Be on Al's site next to C on N's site in wurtzite AlN [P63mc] (charge -1, spin 1/2, about C3v symmetry, nucleus: Al with 4 N at 1.88 to 1.90 Å, 4.32 Å from the atom with the most spin, mean of 6 alike) was studied in HSE, where its ²⁷Al quadrupolar coupling constant equals 2.18 MHz, its EFG asymmetry parameter η equals 0.57 and its spin density integrated over the atom's Voronoi cell equals 0.002 electrons.